Simulation summary

When MnCo2Sn (Fm-3m, No. 225) (+3% biaxial strain in the (001) plane) is calculated with DFT (r2SCAN), the wavenumber of the lowest-lying optical phonon at the Brillouin zone centre (negative if imaginary) is 185.9 cm⁻¹.
We ran HISS on Li6S2Se (I4/mmm, No. 139) and found that its theoretical smallest direct gap is 4.741 eV.
When In2ZrCl6 (P-3m1, No. 164) is calculated with TM, the mean atomic volume is 26 Å³ per atom.
We ran DFT-PBEsol on Sc2MoGa5 (I4mm, No. 107) and found that its bulk elastic modulus is 113 GPa.
When unstrained SrO (NaCl structure, Fm-3m) is measured, the smallest direct gap is 5.79 eV (2 K, at X). When B1 SrO (+1.2% shear strain between [001] and [110]) is calculated with sX-LDA, the theoretical smallest direct gap is 4.479 eV, the strain energy Es is 0.789 meV per atom and the shearing stress (τ) is 0.714 GPa.
When PdS2F (C2221, No. 20) is calculated with SevenNet-0 (machine-learned potential) (remark: without LO-TO splitting), the highest optical phonon frequency at Γ is 442 cm⁻¹.
When MgPbSn2S3Se (Pm) is calculated with DFT-PBEsol, the wavenumber of the lowest-lying optical phonon at the Brillouin zone centre (negative if imaginary) is 45.37 cm⁻¹.
We ran HISS+SOC on CaTaO3 (P4/mbm, No. 127) and found that its mean atomic volume is 12 Å³ per atom.